the equilibrium [GeF3(OH)2]⁻(aq) + H2O ⇌ [GeF3(OH)3]²⁻(aq) + H⁺(aq) was studied in DLPNO-CCSD(T)/CBS//B3LYP-D4 plus ωB97M-V/SMD solvation with no outer waters and a literature proton hydration energy (remark: the same calculation in ωB97M-V/SMD missed its lab check; the method's mean absolute error on like measurements is 4.4 log units), where its pKa at 25 °C equals 16.8. Within r²SCAN+rVV10//rev-vdW-DF2, the reaction Hf(N(CH3)2)(Cp)* → Hf(Cp)* + N(CH3)2* on Si-terminated HfSi(210) (axes b < c < a) (remark: this method puts whole depositions too far uphill) is found to have a reaction energy (each species adsorbed separately) of 1.18 eV. Within r²SCAN+rVV10, SrTiO3 (perovskite, 8 f.u. cell, 4 La in place of Sr, 4 Al in place of Ti) (one quasi-random cell, stress-free, space group Cc) (remark: not checked against measurements) is found to have a mean bond length of Sr of 2.705 Å, a shortest bond of Sr of 2.574 Å, an effective coordination number of Sr of 11.2, a largest displacement of Sr from its ideal site of 0.09 Å, a mean bond length of La of 2.648 Å and a shortest bond of La of 2.508 Å. Within r²SCAN+rVV10, NMe3 adsorbed on Si(100)-(2×1), with one Cl on each dimer atom (coverage 0.85 per nm², intact) is found to have a net Bader charge on the adsorbate of 0.03 e and a vacuum level shift on adsorption of -0.24 eV. Within PBEsol, the band of the Si-O stretch of O bonded to Hf and Si (mixed with the bend of OH bonded to Hf and Si; one mode per cell) at the reacting site after the step O-HfCl3* + N2H4 → O-HfCl2(NHNH2)* + HCl (earlier: HfCl4 binds at O-H and loses Cl as HCl) on hydroxylated α-cristobalite SiO2(101) (single silanols, 4.9 OH/nm²) (1.6 nm² supercell) (remark: such values missed their lab check in r2SCAN+rVV10; the product may have lower forms) is found to have a harmonic wavenumber of 1016 cm-1. scandium and tantalum co-doped tetragonal-phase Hf0.5Zr0.5O2 (P42/nmc), at 6.25% and 6.25% of cation sites, respectively (stress-free, Hf14Zr14Sc2Ta2O64 SQS supercell, one configuration) was studied in r²SCAN+rVV10 (remark: this method missed its lab check), where its mean static permittivity (at fixed strain) equals 59.5, its lowest principal static permittivity (at fixed strain) equals 18.4, its middle principal static permittivity (at fixed strain) equals 77.5 and its highest principal static permittivity (at fixed strain) equals 82.6. Within rev-vdW-DF2, the reaction cyclo[C(C(CH2)(CH3))CHCHC(CH3)CHCH]* → cyclo[C(C(CH2)2)CHCHC(CH3)CHCH]* + H* on Ru(10-15) (remark: not checked against measurements) is found to have a reaction energy (each species adsorbed separately) of -0.36 eV. the electron-induced breakup of a free IrS3 molecule into structurally rearranged IrS2⁺, a neutral sulfur atom and 2 outgoing electrons was studied in ωB97M-V//ωB97X-D3(BJ) (remark: not checked against measurements; unsure, as CCSD(T) disagrees; spin-contaminated; a ground state's spin is unsure), where its thermochemical threshold energy at 0 K equals 12.14 eV. the gas-phase reaction Se(SMe)2 → Se(SMe) + SMe was studied in ωB97M(2)//PBE0-D3(BJ) (remark: not checked against measurements), where its bond dissociation enthalpy at 298 K equals 209.5 kJ/mol. The reaction aniline → NHPh* + H* (by N-H scission) on amorphous InGaZnO4 with 6.9 OH per nm² (1.16 nm² cell, gas at 10 Pa) was studied in transition-state theory on HSE06-D3(BJ)//r²SCAN+rVV10 (remark: r2SCAN+rVV10 missed its lab check on sticking probabilities; one patch of a glass that a learned potential made; the slab has a lower form; with estimated vibrations), where its Arrhenius activation energy of the reaction from the adsorbed state (250 °C) equals 0.52 eV, its log10 of the rate constant of the reaction from the adsorbed state in s⁻¹ (250 °C) equals 8.3, its log10 of the reverse rate constant in s⁻¹ (250 °C) equals 6.8 and its log10 of the forward rate per site in s⁻¹, ignoring the reverse reaction (250 °C) equals 4.2. Within PBEsol on rescaled r²SCAN geometries, an unsupported (100) film with a thickness of 1.83 nm, made of zirconium nitride [Fm-3m] (8-layer slab) (remark: not checked against measurements) is found to have an excess energy over the bulk crystal (0 K) of 0.128 eV/atom and an excess energy per nominal surface area (0 K) of 1.58 J/m². Within LAK on r²SCAN geometries, an O atom (neighbours In at 2.06 Å (which has 6 O), In at 2.08 Å (5 O), In at 2.09 Å (5 O), In at 2.46 Å (6 O); 3.97 Å from the defect) at interstitial H (charge -1; as H on metal; nearest metals In at 1.8 Å, In at 2.1 Å, Zn at 2.3 Å, In at 3.2 Å and In at 3.3 Å) in amorphous multicomponent oxide with In, Ga and Zn cations in a mole ratio of 5:1:3 (remark: such values missed their lab check; a learned potential made the glass; usually not the lowest form at this charge; includes a lasting rearrangement of the glass) is found to have a quadrupole coupling C_Q of ¹⁷O of 3.26 MHz and a field-gradient asymmetry η of 0.31.